DFT results

According to DFT-r2SCAN, a Ga atom (bonded to 4 O at 1.83 to 1.90 Å) in Ga-Zn-O in the amorphous phase (Ga:Zn at. ratio 1:1) (melt-quench model no. 7, without defects) (remark: such values missed their lab check; a learned potential made the glass; the sign means little, as η is near 1) has a quadrupole coupling C_Q of ⁷¹Ga of 13.2 MHz and a field-gradient asymmetry η of 0.96.
According to ωB97M-V/SMD//B3LYP-D4, the Si-N bond-breaking reaction in wet etching of silicon nitride (modeled as a Si(NH$_2$)$_2$(OH)-N(SiH$_3$)$_2$ cluster) by aqueous OH⁻ with N(CH$_3$)$_4$⁺ (3 additional explicit water molecules, 1 M preassociated etchant, associative pathway) (remark: this method missed its lab check; ωB97M-V's Si-N barriers are far below those from measured etch rates) has a gas-phase electronic part of the Gibbs energy barrier at 25 °C of 23.2 kJ/mol, a continuum solvation part of the Gibbs energy barrier at 25 °C of 25.0 kJ/mol, a zero-point part of the Gibbs energy barrier at 25 °C of 2.7 kJ/mol, a thermal enthalpy part of the Gibbs energy barrier at 25 °C of -4.1 kJ/mol and an entropic (-TΔS) part of the Gibbs energy barrier at 25 °C of 10.4 kJ/mol.
At the rev-vdW-DF2 level, adsorbed BH$_3$ on Rh(211) bearing 1.7 preadsorbed 1,1,1,5,5,5-hexafluoroacetylacetonate (hfac) groups per nm² (1.78 nm² cell, hfac: hexafluoroacetylacetonate) (remark: this method missed its lab check on clean surfaces; the layer has a lower arrangement that the search missed; the search may have missed a lower arrangement of the layer; the clean surface's cell may differ in width) shows a change in adsorption energy from the clean surface (positive if weaker) of 0.04 eV.
At the DFT-r2SCAN level, a-InGaZnO (In:Ga:Zn = 1:1:2) with one O atom replaced by Cl (where the removed O had bonds to In (2.04 and 2.17 Å) and Zn (2.07 and 2.10 Å)) (remark: a learned potential made the glass; not checked against measurements; one site in one model; includes a lasting rearrangement of the glass) shows a reaction energy of filling the O vacancy (negative if favourable) (from ½Cl2, charge 0 when empty and +1 when filled, Fermi level at the conduction band minimum) of -2.68 eV.